r2SCAN+rVV10 predicts that HfCl4 adsorbed on a full inhibitor layer of butanal (bound by butanal → C4H7O* + H*; 3.8 per nm²) on bare C54-TiSi2(001) (1.57 nm² cell) (remark: the inhibitors move aside, over an unknown barrier; the slab has a lower form) has a shortest chlorine–titanium distance, from the molecule to the surface of 2.52 angstrom, a smallest separation between an Hf atom of the molecule and an O atom of an inhibitor of 2.04 angstrom, an elevation of the precursor's Hf above the highest non-hydrogen atom of the undisturbed layer of -2.0 angstrom and a net Bader charge on the adsorbed molecule of -0.13 e.
r2SCAN+rVV10 gives MoCl5 adsorbed on a full inhibitor layer of trimethoxy(phenyl)silane (bound by SiPh(OMe)3 → SiC8H11O2* + CH3O*; 1.1 per nm²), less one molecule per cell, on bare TiN(100) surface (in-plane cell area 1.78 nm²) a shortest chlorine–titanium distance, from the molecule to the surface of 2.45 angstrom, an elevation of the precursor's Mo above the highest non-hydrogen atom of the undisturbed layer of -0.9 angstrom and a net Bader charge on the adsorbed molecule of -1.62 e.